DFT results

Task: estimate the PET-OMat-S (machine-learned potential) result for CaMgAuAl (space group Cmc21).
Answer: lowest optical phonon at the zone centre (negative if imaginary) 64.11 cm⁻¹